Simulation summary

rev-vdW-DF2 on r²SCAN+rVV10 geometries gives the reaction Ti-O + H2 → Ti-H + H-O of one molecule with one Ti-O bond in amorphous TiO2 (mean over 3 typical bonds) (remark: barely checked against measurements; a learned potential made the glass; probably about 0.2 eV too low, to judge by coupled cluster on molecules; the search is unsure in glasses with a metal; reducing the cations instead may be far more favourable; at some sites the attacked bond doesn't fully break; at some sites it includes a lasting rearrangement of the glass) a TS energy (relative to the isolated molecule and bare glass) of 2.12 eV.
optB88-vdW//r²SCAN+rVV10 predicts that the reaction O-H* + Ru(EtCp)2 → O-Ru(EtCp)* + EtCpH (Ru(EtCp)2 = bis(ethylcyclopentadienyl)ruthenium) at a full inhibitor layer of acetic acid (bound by AcOH + OH* → C2H3O2* + H2O; 5.4 per nm²) on a-Al2O3 (7.2 OH/nm²) (lateral cell area: 1.11 nm²) (remark: not checked against measurements; from a constrained structure, not a true saddle; one patch of a glass that a learned potential made; the reference layer relaxed to a lower form; the slab has a lower form) has an energy of the transition state with respect to the separated reactants of 4.99 eV and a shift of the transition-state energy by the inhibitor, inhibited less uninhibited surface, each at its best site of 4.45 eV.
ωB97M-V//r²SCAN+rVV10 gives the reaction O-H* + HfCpCl3 → O-HfCl3* + CpH (HfCpCl3 = trichloro(cyclopentadienyl)hafnium) on hydroxylated (-111) surface of monoclinic ZrO2, with 4.5 bridging OH groups per nm² (lateral cell area: 1.33 nm²) (remark: r2SCAN+rVV10 missed its lab check on barriers; a higher saddle may lie on the way) an energy of the transition state with respect to the separated reactants of -1.79 eV.
HSE06-D3(BJ)//r²SCAN+rVV10 gives the reaction [C4H9O3P]H* + MoCl5 → [C4H9O3P]MoCl4* + HCl at a full inhibitor layer of butylphosphonic acid (bound by BuPO3H2 + OH* → PC4H10O3* + H2O; 3.4 per nm²) on a-SiO2 (4.1 OH/nm²) (lateral cell area: 1.45 nm²) (remark: not checked against measurements; an unconfirmed saddle; one patch of a glass that a learned potential made; the slab has a lower form) an energy of the transition state with respect to the separated reactants of -0.02 eV and an ETS − EIS, with the adsorbed state as initial state (IS) of 0.88 eV.
rev-vdW-DF2//r²SCAN+rVV10 gives the reaction Ta(NMe2)5 → Ta(NMe2)4* + NMe2* (with one of the surface's OH pulled off it and onto the Ta, so that the unit has no bond to the surface; Ta(NMe2)5 = pentakis(dimethylamido)tantalum) on a-HfO2 (6.7 OH/nm²) (lateral cell area: 1.19 nm²) (remark: r2SCAN+rVV10 missed its lab check on barriers; one patch of a glass that a learned potential made) an energy of the transition state with respect to the separated reactants of 0.11 eV.
PBE0-D3(BJ) on r²SCAN+rVV10 geometries gives the reaction Si-O + H2O → Si-OH + H-O of one molecule with one Si-O bond in H-free amorphous silicon oxycarbide with 9 at.% C (Si42C10O64 model) (one site chosen for a low-lying TS, d(Si–O) = 1.67 Å, ∠Si–O–Si = 133°, 4 O on the attacked Si, 2 Si on the leaving O) (remark: barely checked against measurements; the glass is a bond-switching model; probably about 0.2 eV too low, to judge by coupled cluster on molecules) a TS energy (relative to the isolated molecule and bare glass) of -0.12 eV.
optB88-vdW//r²SCAN+rVV10 gives the reaction Mo(cht)(CO)3 → C10H7MoO3* + H* (by C-H scission; Mo(cht)(CO)3 = tricarbonyl(cycloheptatriene)molybdenum) at a full inhibitor layer of acetylacetone (enol) (bound by Hacac → C5H7O2* + ½ H2; 2.7 per nm²) on W (110), bare (lateral cell area: 1.48 nm²) (remark: not checked against measurements) an energy of the transition state with respect to the separated reactants of 2.36 eV, an ETS − EIS, with the adsorbed state as initial state (IS) of 3.12 eV and a shift of the transition-state energy by the inhibitor, inhibited less uninhibited surface, each at its best site of 7.08 eV.
r²SCAN+rVV10 predicts that the reaction [C5H7N2]* + Ru(tmm)(CO)3 → [C5H7N2]Ru(tmm)(CO)2* + CO (Ru(tmm)(CO)3 = tricarbonyl(trimethylenemethane)ruthenium) at a full inhibitor layer of 1,3-dimethylimidazol-2-ylidene (bound by IMe → C5H7N2* + ½ H2; 3.8 per nm²), less one molecule per cell, on Ru (0001), bare (lateral cell area: 1.57 nm²) (remark: not checked against measurements; the top may be a constrained point on the way into the layer) has an energy of the transition state with respect to the separated reactants of 0.69 eV.
r²SCAN+rVV10 gives the reaction Mo(MeCp)(CO)2(NO) → Mo(MeCp)(CO)(NO)* + CO (Mo(MeCp)(CO)2(NO) = dicarbonyl(methylcyclopentadienyl)(nitrosyl)molybdenum) at a full inhibitor layer of acetylacetone (enol) (bound by Hacac + NH2* → C5H7O2* + NH3; 3.4 per nm²), less one molecule per cell, on amorphous Si3N4, surface groups: 4.3 NH2/nm² + 4.3 NH/nm² (lateral cell area: 1.16 nm²) (remark: not checked against measurements; an unconfirmed saddle; its edge-sharing tetrahedra may be unusually reactive; one patch of a glass that a learned potential made; the slab has a lower form) an energy of the transition state with respect to the separated reactants of 1.65 eV, an ETS − EIS, with the adsorbed state as initial state (IS) of 2.48 eV and a shift of the transition-state energy by the inhibitor, inhibited less uninhibited surface, each at its best site of 1.25 eV.
optB88-vdW//r²SCAN+rVV10 gives the reaction RuO4 → RuO3* + O* at a full inhibitor layer of isopropanol (bound by iPrOH → C3H7O* + ½ H2; 5.0 per nm²) on bare TiN(100) (1.78 nm² cell) (remark: not checked against measurements; from a constrained structure, not a true saddle; its electronic state is in doubt; other bonds change too) an energy of the transition state with respect to the separated reactants of -3.43 eV, an ETS − EIS, with the adsorbed state as initial state (IS) of 0.70 eV and a shift of the transition-state energy by the inhibitor, inhibited less uninhibited surface, each at its best site of 2.63 eV.
rev-vdW-DF2//r²SCAN+rVV10 gives the reaction SiH2(g) + Cl* → SiH2Cl* (insertion in a surface bond) at a surface Si atom on (111) face of silicon capped with chlorine atoms (1.15 nm² slab cell) (remark: not checked against measurements; a structure isn't fully relaxed; other bonds change too; the saddle covers only part of the step; the saddle may be that of another motion) an ETS − E(separated reactants) of -0.18 eV.
r²SCAN+rVV10 gives the reaction B-O + HCl → B-Cl + H-O of one molecule with one B-O bond in borophosphosilicate glass (BPSG) with 3 B and 2 P atoms per 14 Si atoms (Si28B6P4O75 cell) (lowest value found among bonds of this type) (remark: barely checked against measurements; the glass is a bond-switching model; probably about 0.2 eV too low, to judge by coupled cluster on molecules; the attacked bond doesn't fully break) a TS energy (relative to the isolated molecule and bare glass) of 0.70 eV.
r²SCAN on r²SCAN+rVV10 geometries gives the reaction Si-N + NH3 → Si-NH2 + H-N of one molecule with one Si-N bond in silicon-rich amorphous SiN:H network in which H makes up 13% of the atoms (Si52N56H16 cell) (at one 1.83 Å bond picked for a low product, with the attacked Si bonded to 3 N and 1 Si, and the leaving N to 3 Si at angles of 114° and 125° to the bond) (remark: barely checked against measurements; the glass is a bond-switching model; probably about 0.2 eV too low, to judge by coupled cluster on molecules) a TS energy (relative to the isolated molecule and bare glass) of 0.94 eV and an energy barrier relative to the most stable pre-reaction complex at the bond of 1.20 eV.
r²SCAN+rVV10 gives the reaction Hf(NMe2)4 → Hf(NMe2)3* + NMe2* (Hf(NMe2)4 = tetrakis(dimethylamido)hafnium) at a full inhibitor layer of (dimethylamino)trimethylsilane (bound by SiMe3(NMe2) + H* → SiC3H9* + C2H7N; 2.7 per nm²), less one molecule per cell, on a-MoO3 surface (4.1 OH nm⁻²) representing the native oxide of molybdenum (lateral cell area: 1.46 nm²) (remark: not checked against measurements; from a constrained structure, not a true saddle; one patch of a glass that a learned potential made) an energy of the transition state with respect to the separated reactants of -0.54 eV, an ETS − EIS, with the adsorbed state as initial state (IS) of 1.01 eV and a shift of the transition-state energy by the inhibitor, inhibited less uninhibited surface, each at its best site of 0.72 eV.
rev-vdW-DF2//r²SCAN+rVV10 predicts that the reaction [C4H9N]H* + RuO4 → [C4H9N]ORuO2(OH)* at a full inhibitor layer of butylamine (bound by BuNH2 → C4H10N* + ½ H2; 6.1 per nm²) on Cu (111), bare (lateral cell area: 1.48 nm²) (remark: not checked against measurements; an unconfirmed saddle) has an energy of the transition state with respect to the separated reactants of 0.54 eV.
optB88-vdW//r²SCAN+rVV10 gives the reaction [C4H9S]* + Ru(EtCp)2 → EtCp* + [C4H9S]Ru(EtCp) (Ru(EtCp)2 = bis(ethylcyclopentadienyl)ruthenium) at a full inhibitor layer of butanethiol (bound by BuSH → C4H9S* + ½ H2; 6.1 per nm²), less one molecule per cell, on Co (0001), bare (lateral cell area: 1.47 nm²) (remark: not checked against measurements; a structure isn't fully relaxed; an inhibitor lifts off the surface, over an unknown barrier; from a constrained structure, not a true saddle) an energy of the transition state with respect to the separated reactants of 2.96 eV and an ETS − EIS, with the adsorbed state as initial state (IS) of 3.71 eV.